Calculated properties

- Hf8Mg [I4/mmm]: r2SCAN interband ε2 at 3 eV 12, interband ε2 at 5 eV 8.4
- CaRh4Y3 [P4/mmm]: r2SCAN interband ε2 at 3 eV 8.3, interband ε2 at 5 eV 9.2
- PtS2V [R-3m]: r2SCAN interband ε2 at 3 eV 11, interband ε2 at 5 eV 9.4
- Au5MgPd6 [Immm]: r2SCAN interband ε2 at 0.5 eV 62, interband ε2 at 0.75 eV 37, interband ε2 at 1 eV 28, interband ε2 at 1.25 eV 23, interband ε2 at 1.5 eV 20, interband ε2 at 2 eV 16
- Al4PdRh3 [P4/mmm]: r2SCAN interband ε2 at 3 eV 8.4, interband ε2 at 5 eV 5.2
- Ag6Ga8Mg [R-3]: r2SCAN interband ε2 at 3 eV 10, interband ε2 at 5 eV 3.4
- AlRu6Si5 [Immm]: r2SCAN interband ε2 at 3 eV 14, interband ε2 at 5 eV 7.6
- Ga2Sc2Zn [P4/mbm]: r2SCAN interband ε2 at 0.5 eV 34, interband ε2 at 0.75 eV 27, interband ε2 at 1 eV 33, interband ε2 at 1.25 eV 30, interband ε2 at 1.5 eV 26, interband ε2 at 2 eV 18
- Ca2LaGe4 [Immm]: r2SCAN interband ε2 at 0.5 eV 29, interband ε2 at 0.75 eV 20, interband ε2 at 1 eV 24, interband ε2 at 1.25 eV 20, interband ε2 at 1.5 eV 13, interband ε2 at 2 eV 8.0
- Ni2RhTi3 [P4/mmm]: r2SCAN interband ε2 at 0.5 eV 79, interband ε2 at 0.75 eV 72, interband ε2 at 1 eV 45, interband ε2 at 1.25 eV 27, interband ε2 at 1.5 eV 18, interband ε2 at 2 eV 9.8
- La2Pd4SbSn3 [P-4m2]: r2SCAN interband ε2 at 0.5 eV 69, interband ε2 at 0.75 eV 37, interband ε2 at 1 eV 23, interband ε2 at 1.25 eV 18, interband ε2 at 1.5 eV 17, interband ε2 at 2 eV 14
- S3SiY4 [I4/mmm]: r2SCAN interband ε2 at 3 eV 6.2, interband ε2 at 5 eV 5.4
- Hf2RhZn [P4/mmm]: r2SCAN interband ε2 at 0.5 eV 34, interband ε2 at 0.75 eV 29, interband ε2 at 1 eV 41, interband ε2 at 1.25 eV 34, interband ε2 at 1.5 eV 23, interband ε2 at 2 eV 20
- Ba2Pt6GaGe [R-3m]: r2SCAN interband ε2 at 0.5 eV 48, interband ε2 at 0.75 eV 37, interband ε2 at 1 eV 21, interband ε2 at 1.25 eV 17, interband ε2 at 1.5 eV 19, interband ε2 at 2 eV 17
- Y3Bi2Se [Immm]: r²SCAN+rVV10 interband ε2 at 0.5 eV 9.4, interband ε2 at 0.75 eV 3.4, interband ε2 at 1 eV 2.2, interband ε2 at 1.25 eV 3.1, interband ε2 at 1.5 eV 4.7, interband ε2 at 2 eV 8.3
- Mo4Nb5Zn [P4/mmm]: r2SCAN interband ε2 at 0.5 eV 124, interband ε2 at 0.75 eV 72, interband ε2 at 1 eV 46, interband ε2 at 1.25 eV 42, interband ε2 at 1.5 eV 35, interband ε2 at 2 eV 28
- InIrMgPd [F-43m]: r2SCAN interband ε2 at 0.5 eV 54, interband ε2 at 0.75 eV 36, interband ε2 at 1 eV 25, interband ε2 at 1.25 eV 18, interband ε2 at 1.5 eV 15, interband ε2 at 2 eV 13
- Co6Ge6Hf [P6/mmm]: r2SCAN interband ε2 at 0.5 eV 54, interband ε2 at 0.75 eV 31, interband ε2 at 1 eV 28, interband ε2 at 1.25 eV 32, interband ε2 at 1.5 eV 21, interband ε2 at 2 eV 18
- LaCuAu4In2 [R-3m]: r2SCAN interband ε2 at 0.5 eV 58, interband ε2 at 0.75 eV 45, interband ε2 at 1 eV 48, interband ε2 at 1.25 eV 33, interband ε2 at 1.5 eV 29, interband ε2 at 2 eV 17
- Y8Ge3PSe3 [R-3m]: r²SCAN+rVV10 interband ε2 at 3 eV 7.6, interband ε2 at 5 eV 7.6
- Ca3Cu4Zn4 [Immm]: r2SCAN interband ε2 at 3 eV 4.2, interband ε2 at 5 eV 3.8
- V3W2Mo3 [Immm]: r2SCAN interband ε2 at 0.5 eV 60, interband ε2 at 0.75 eV 39, interband ε2 at 1 eV 37, interband ε2 at 1.25 eV 36, interband ε2 at 1.5 eV 32, interband ε2 at 2 eV 27
- orthorhombic PtSi [Pnma]: r2SCAN interband ε2 at 0.5 eV 32, interband ε2 at 0.75 eV 11, interband ε2 at 1 eV 13, interband ε2 at 1.25 eV 10, interband ε2 at 1.5 eV 9.7, interband ε2 at 2 eV 12
- Ga4Rh3 [R-3m]: r2SCAN interband ε2 at 3 eV 9.0, interband ε2 at 5 eV 7.5